Computed values

Task: estimate the rev-vdW-DF2//r2SCAN+rVV10 result for MoO2Cl2 adsorbed on a full inhibitor layer of phenol (bound by phenol + OH* → C6H5O* + H2O; 4.1 per nm²) on a-SiO$_{2}$ with an OH site density of 4.1 sites/nm² (1.45 nm² cell) (remark: not checked against measurements; one patch of a glass that a learned potential made; the slab has a lower form).
Answer: molecular adsorption energy, E(surface + molecule) − E(surface) − E(molecule) -0.39 eV

Q: What does transition-state theory on rev-vdW-DF2//r2SCAN+rVV10 give for the reaction Ru(tmm)(CO)3 → Ru(tmm)(CO)2* + CO* (Ru(tmm)(CO)3 = tricarbonyl(trimethylenemethane)ruthenium) at a full inhibitor layer of FC6H4NH2 (bound by FC6H4NH2 → C6H5NF* + ½ H2; 2.5 per nm²), less one molecule per cell, on bare Ru(0001) surface (1.57 nm² cell, gas at 10 Pa) (remark: not checked against measurements; from a constrained structure, not a true saddle; the top may be a constrained point on the way into the layer; with estimated vibrations)?
A: The Arrhenius activation energy E$_{a}$ with the adsorbed state as initial state, T = 250 °C is 0.32 eV, the log10(k/s⁻¹) from the adsorbed state at 250 °C is 10.4, the base-10 logarithm of the reverse rate coefficient in s⁻¹ at 250 °C is -15.0 and the lg of the reactive collision probability at the surface at 250 °C is -5.5.

Task: estimate the optB88-vdW//r2SCAN+rVV10 result for the reaction [C4H9S]* + ZrCl4 → Cl* + [C4H9S]ZrCl3 at a full inhibitor layer of butanethiol (bound by BuSH → C4H9S* + ½ H2; 6.1 per nm²) on bare W(110) surface (1.48 nm² cell) (remark: not checked against measurements; the top may be a constrained point on the way into the layer).
Answer: TS energy relative to separated reactants 3.56 eV

Q: What does transition-state theory on rev-vdW-DF2//r2SCAN+rVV10 give for the reaction HfCl4 → HfCl3* + Cl* at a full inhibitor layer of butyl(dimethylamino)dimethylsilane (bound by SiMe2(nBu)(NMe2) + H* → SiC6H15* + C2H7N; 2.5 per nm²), less one molecule per cell, on a-HfO$_{2}$ with an OH site density of 6.7 sites/nm² (1.19 nm² cell, gas at 10 Pa) (remark: not checked against measurements; an unconfirmed saddle; one patch of a glass that a learned potential made; with estimated vibrations)?
A: The log10(k/s⁻¹) from the adsorbed state at 250 °C is -2.5.

Task: estimate the transition-state theory on optB88-vdW//r2SCAN+rVV10 result for the reaction MoO2Cl2 → MoO2Cl* + Cl* at a full inhibitor layer of benzaldehyde (bound by benzaldehyde → benzaldehyde*; 2.2 per nm²), less one molecule per cell, on pristine (100) surface of TiN (1.78 nm² cell, gas at 10 Pa) (remark: not checked against measurements; with estimated vibrations).
Answer: Arrhenius activation energy E$_{a}$ with the adsorbed state as initial state, T = 400 °C 1.05 eV, log10(k/s⁻¹) from the adsorbed state at 400 °C 5.4, base-10 logarithm of the reverse rate coefficient in s⁻¹ at 400 °C 11.0 and log10 of the gross forward rate per site in s⁻¹ at 400 °C, not corrected for the reverse reaction 4.1

Task: estimate the transition-state theory on optB88-vdW//r2SCAN+rVV10 result for the reaction Ru(acac)2(CO)2 → Ru(acac)(CO)2* + acac* (Ru(acac)2(CO)2 = bis(acetylacetonato)dicarbonylruthenium) on bare Cu(111) surface (1.48 nm² cell, gas at 10 Pa) (remark: r2SCAN+rVV10 missed its lab check on sticking probabilities; a higher saddle may lie on the way; the adsorbed molecule has a nearly broken bond).
Answer: Arrhenius activation energy E$_{a}$ with the adsorbed state as initial state, T = 250 °C 0.24 eV, log10(k/s⁻¹) from the adsorbed state at 250 °C 10.3 and log10 of the gross forward rate per site in s⁻¹ at 250 °C, not corrected for the reverse reaction 4.1